First-principles data

## Pb4STeSe2 in P4/mmm
LDA results
remark: doubtful: the gap is so narrow that the bands may be crossed or inverted
calculated band gap E_g: 0.04 eV

## Sr2TeBr2 in P-3m1, (11-20) surface, 9.5 Å film
HSE06 results
calculated band gap E_g: 3.59 eV

## orthorhombic Sn2Te3 in Pnma, 2D sheet, N = 2 layers
HSE06 results
calculated band gap E_g: 0.00 eV

## MgMn4ZnSe6 in Amm2
r2SCAN results
calculated band gap E_g: 0.47 eV

## monoclinic La2PdZn in P21/m
HSE06 results
calculated band gap E_g: 0.00 eV

## monoclinic Ta2Se3 in P21/m
HSE12 results
calculated band gap E_g: 0.00 eV

## monoclinic InPS2Se2(100) surface in C2, slab thickness = 11.8 Å
HSE06 results
calculated band gap E_g: 2.48 eV

## orthorhombic MgCd2STe2(010) surface in Imm2, slab thickness = 13.2 Å
HSE06 results
calculated band gap E_g: 2.27 eV

## tetragonal LaYAu4(101) surface in P4/mmm, slab thickness = 10.4 Å
r2SCAN+rVV10 results
calculated band gap E_g: 0.00 eV

## tetragonal HfTiMoNi(110) surface in P4mm, slab thickness = 11.2 Å
r2SCAN results
calculated band gap E_g: 0.00 eV

## monoclinic SnBiSe3(010) surface in P21/m, slab thickness = 8.1 Å
LDA results
calculated band gap E_g: 0.79 eV

## orthorhombic Cs3RbPt2Bi4 in Amm2
vdW-DF-C09 results
calculated band gap E_g: 0.38 eV

## Fe3Co4, film, in (001) orientation,, slab thickness ca. 10 Å, Miller indices {100} in the underlying cubic lattice, Pd substitution at the outermost Co positions
HSE06 results
calculated band gap E_g: 0.00 eV

## Mg3PdZn, (110) film, about 9 Å thick (on the ordered crystal's own axes), with In for the outermost Mg
mBEEF results
calculated band gap E_g: 0.00 eV

## ZnSnAsSb in Cc, (010) surface, 8.6 Å film
HISS+SOC results
calculated band gap E_g: 0.98 eV

## tetragonal K2CdGeSe4(100) surface in I-42m, slab thickness = 11.9 Å
HISS results
calculated band gap E_g: 3.31 eV